DFT results

Formula & Space group & Case & Method & Remark & Result \\
\hline
PSe3Sn4 & I4/mmm & (100) slab, thickness t = 8.7 Å & PET-MAD-S 1.6 (machine-learned potential) & - & specific surface energy 0.31 J m⁻² \\
LaS2 & Pnma & (100) surface, 4.0 Å film & r2SCAN & - & electron affinity 3.22 eV \\
LaPd4B & P6/mmm & neutral Pd-on-La antisite (6-fold site), 36-atom cell & OFR2 & - & density of states within about 0.4 eV of the Fermi energy 0.381 states/eV per atom \\
Ag2CuMg & Fm-3m & (110) slab, thickness t = 8.9 Å & rev-vdW-DF2 & - & density of states within about 0.2 eV of the Fermi energy 0.393 states/eV per atom \\
Al2C & P-3m1 & (11-20) surface, 4.6 Å film & LDA & doubtful: it includes the strain energy of another functional's geometry & specific surface energy 2.19 J m⁻² \\
CoCuMgO3 & Pmn21 & - & BEEF-vdW & doubtful: it includes the strain energy of another functional's geometry & E_form -1.30 eV atom⁻¹ \\
Mo2V5 & - & (100)-oriented film, approx. thickness: 9 Å, orientation: {332} (parent cubic basis), substitution: Cr for outermost V & r2SCAN & - & E_vac − E_F 4.12 eV \\
AuS4V2 & Imm2 & (100) slab, thickness t = 6.3 Å & PET-OMAD-S (machine-learned potential) & - & specific surface energy 1.15 J m⁻² \\
Be2Ge2PAs3 & C2 & - & HSE06 & - & directionally averaged hole effective mass (harmonic mean) 0.212 m_e \\
InRu3Sc2 & Cmmm & V_Sc^{×}, supercell size: 24 atoms, reference: pure elements & vdW-DF-cx & doubtful: it includes the strain energy of another functional's geometry & formation energy E_f 4.54 eV \\
B2Mn & P6/mmm & Ga_B, on 1 of 16 sublattice sites & r2SCAN & - & substitution energy E_sub 3.36 eV \\
Eu2Ag2PAs & P-6m2 & neutral P-on-As antisite, 24-atom cell, from the pure elements & PBEsol & - & formation energy E_f -0.08 eV \\
ordered RuSi0.125Ge0.875 & R3 & - & PBEsol & - & K_0 200 GPa \\
PtTa2 & I4/mmm & (110) slab, thickness t = 9.9 Å & r2SCAN & - & E_vac − E_F 4.34 eV \\
NiSi2 & Fm-3m & vanadium substitutional on Si, x_V = 3.85% & LDA & - & density of states within about 0.4 eV of the Fermi energy 0.352 states/eV per atom; near-E_F spin polarization 7.30 %; net spin magnetisation per cell 1.258 Bohr magnetons; largest local magnetic moment (spin contribution) 0.904 Bohr magnetons \\
NbPdGa & I4mm & - & HSE06 & - & computed band gap 0.00 eV \\
Nb2PdZr2 & I4/mmm & - & MACE-MPA-0 (machine-learned potential) & - & atomic volume 19.3 Å^3/atom \\
Mo3V13 & Amm2 & - & SCAN+rVV10 & - & density of states within about 0.4 eV of the Fermi energy 1.330 states/eV per atom \\
S4SbSc6 & P21/m & Pb_Sb, on 1 of 4 sublattice sites & N12 & - & density of states within about 0.4 eV of the Fermi energy 0.659 states/eV per atom \\
RhPtGa4 & P4/mmm & - & r2SCAN & - & cell length a 4.167 Å; c-axis length 5.885 Å \\
MgCdZn3O5 & Cm & neutral Mg interstitial, 30-atom cell, from the pure elements & PBEsol & - & formation energy E_f 0.25 eV \\
Ca2In9La & P4/mmm & Mg_Ca, on 1 of 4 sublattice sites & PBEsol & - & density of states within about 0.4 eV of the Fermi energy 0.487 states/eV per atom \\
C3MnSc3 & Cmcm & - & r2SCAN & - & E_form -0.58 eV atom⁻¹ \\
Al2Cu2Ni & - & (0001)-oriented film, ~10 Å thick, indexed on the ordered crystal's axes, outermost Al replaced by Mg & HSE06 & - & computed band gap 0.00 eV \\
CoNiTiW & Pmmm & - & PBEsol & - & atomic volume 12.7 Å^3/atom \\
Fe3Ge & Pm-3m & Ag substituting for Ge, 12.5% Ag & PBEsol+DMFT & - & long-time d-shell moment in the paramagnet (maximum over sites) 1.585 Bohr magnetons; maximum short-time (τ = 0) d-shell moment 2.228 Bohr magnetons \\
Pd5Au2Ag & Pbam & Cd substituting for Ag, 1 in 4 & EV93 & - & density of states within about 0.4 eV of the Fermi energy 1.011 states/eV per atom \\
Cu4Hf2Ni3 & C2/m & - & vdW-DF-C09 & doubtful: it includes the strain energy of another functional's geometry & E_form -0.34 eV atom⁻¹ \\
GaInNSb & Pmn21 & Si_N, on 1 of 8 sublattice sites & r2SCAN & - & cell length a 3.894 Å; cell length b 6.931 Å; c-axis length 6.494 Å; mean shortest interatomic distance from the doping site 2.312 Å; ΔV/V (per-atom volumes) 3.274 % \\
BaSeTe & Imm2 & V_Ba^{×} (next to 3 Se and 4 Te), 36 atoms/cell & HSEsol & - & density of states within about 0.4 eV of the Fermi energy 0.194 states/eV per atom \\
CaMgScIn & F-43m & - & r2SCAN & - & cell length a 7.397 Å \\
Ge5SSe5Sn & Pm & V_Se^{×} (site 5 of 5), 24 atoms/cell & r2SCAN & - & average displacement of first-nearest-neighbor atoms away from the defect site -0.100 Å; maximum displacement of a host atom from its unrelaxed position 0.884 Å \\